Computed values

crystal	space group	system	theory	remark	result
Sb4TeSe5	Cm	-	r²SCAN+D3(BJ)	without LO-TO splitting	top optical phonon 205 cm-1
NbHf3C2N2	P4/mmm, no. 123	-	PET-OMat-S (machine-learned potential)	-	shear modulus (Hill average) 161.7 GPa; Young's modulus (Hill average) 400.8 GPa; elastic constant C11 485.3 GPa; elastic constant C12 191.1 GPa; elastic constant C13 107.7 GPa; elastic constant C33 522.4 GPa
NaTe	P63/mmc	on the lattice of NaSe	GGA-PBEsol	-	calculated smallest direct gap 0.228 eV
titanium(IV) phosphide	Pnma, no. 62	-	HSE	-	volume 15.9 Å³/atom
TlSbF4	C2, no. 5	-	GGA-PBEsol	-	calculated band gap 4.03 eV
Ga4In2P3Sb3	P3m1, no. 156	-	r²SCAN	without LO-TO splitting	top optical phonon 354 cm-1
Ge5C3	Cm	+2% biaxial strain in the (001) plane, other dimensions held	HSE	-	density of states within about 0.2 eV of the Fermi level 0.084 states/eV per atom; energy relative to the unstrained cell 10.33 meV/atom; mean in-plane stress, positive in tension 5.138 GPa
Sr2TlIO6	R3	-	r²SCAN	-	static permittivity 12.0
W8TaZr	P-1, no. 2	-	HSE	without LO-TO splitting	top optical phonon 279 cm-1
Pt2TaSe4Te2	C2/m, no. 12	-	optPBE-vdW	-	density of states within about 0.2 eV of the Fermi level 0.751 states/eV per atom
Co2Cu2Ti	I4/mmm, no. 139	-	r²SCAN+rVV10	-	density of states within about 0.2 eV of the Fermi level 0.576 states/eV per atom; spin polarisation near the Fermi level 2.76 %; largest spin moment on one atom 1.881 μB
Rh4YLa3	Cm, no. 8	-	r²SCAN	-	density of states within about 0.4 eV of the Fermi level 0.446 states/eV per atom; highest zone-centre vibration of the computed cell 142.7 cm⁻¹; energy of mixing from LaRh and YRh in the Cmcm structure 8.284 meV/atom